Calculated properties

GaP [F-43m], interstitial Li at the Ga core of the 90° Shockley partial, Burgers vector 1/6⟨112⟩, line along ⟨110⟩, glide plane (111), core structure: glide set, with the double-period reconstruction, one defect per 15.4 Å of line | DFT (r2SCAN) | shortest interatomic distance from Li in the bulk crystal (charge state +1): 2.39 angstrom | q_Löwdin(Li), bulk, defect charge +1: 0.77 e